Computed values

monoclinic La2SiO5(100) with a monoclinic PbTi3O7(101) overlayer by r²SCAN+rVV10 -> work of separation 0.80 J/m^2, shortest distance across the interface 1.90 angstrom, interface dipole Δ 1.35 eV
rhombohedral Ni3C(01-12)/triclinic HfZrO4(101) [baddeleyite (-101)] by r²SCAN+rVV10 with HSE06 band edges (remark: this method failed a lab check: a barrier's change between two metals on one substrate) -> ΦBn 1.69 eV, ΦBp 3.68 eV
I-42d CuInS2(101) on P-4m2 InGaAs2(100) [zincblende (110)] by r²SCAN+rVV10 with HSE06 band edges -> Ev(CuInS2) - Ev(InGaAs2) -0.38 eV, Ec(CuInS2) - Ec(InGaAs2) 0.25 eV
HfOs on 3C-SiC(001) by r²SCAN with HSE06 band edges (remark: this method failed its lab check) -> ΦBn 0.46 eV, ΦBp 1.76 eV
cubic BeS(110) on cubic ZrO2(110) by r²SCAN+rVV10 with HSE06 band edges -> Ev(BeS) - Ev(ZrO2) 1.73 eV, Ec(BeS) - Ec(ZrO2) 0.81 eV
orthorhombic BaSi2O5(100) with a trigonal Ta2C(0001) overlayer by r²SCAN+rVV10 -> shortest distance across the interface 3.54 angstrom, interface dipole Δ 0.94 eV
P63/mmc Ti(10-11) on C2/c BeP2(110) by r²SCAN+rVV10 with HSE06 band edges (remark: this method failed a lab check: a barrier's change between two metals on one substrate) -> ΦBn 0.54 eV, ΦBp 1.01 eV
HfS2/MoSSe vdW heterojunction by r²SCAN+rVV10 -> interlayer binding energy 15.70 meV Å⁻², interlayer distance 3.431 angstrom, interface dipole Δ 0.057 eV
IrZn on amorphous HfO2 by r2SCAN meta-GGA (remark: a learned potential made the glass) -> metal work function after separation from the dielectric 4.166 eV, work of separation with slabs frozen at the interface geometry 1.430 J/m^2
orthorhombic BaI2(100) with a cubic Fe4N(100) overlayer by r²SCAN+rVV10 -> shortest distance across the interface 2.69 angstrom, interface dipole Δ 0.28 eV
R-3m Sb(0001) on P6/mmm YCo5(0001) by r²SCAN+rVV10 -> work of separation 2.54 J/m^2, shortest distance across the interface 2.61 angstrom, work function of Sb minus that of YCo5 -0.39 eV
Hf5Si3 on Si(001), with segregated Te by r2SCAN meta-GGA -> specific interfacial energy 0.93 J/m^2
Cmcm ScSi(001) on Fm-3m KI(100) by r²SCAN+rVV10 with HSE06 band edges (remark: this method failed a lab check: a barrier's change between two metals on one substrate) -> ΦBn 1.25 eV, ΦBp 3.46 eV
Al(111)/CrB-type YSi(010) interface by r²SCAN+rVV10 -> interfacial distance 2.42 angstrom
tetragonal NiSi3P4(102) on cubic BN(110) by r²SCAN+rVV10 with HSE06 band edges -> Ev(NiSi3P4) - Ev(BN) 2.75 eV, Ec(NiSi3P4) - Ec(BN) -2.13 eV
largely disordered Zr3Pb/amorphous ZrO2, with 4.5 O/nm² at the interface by r2SCAN meta-GGA (remark: a learned potential made the glass) -> metal work function after separation from the dielectric 3.815 eV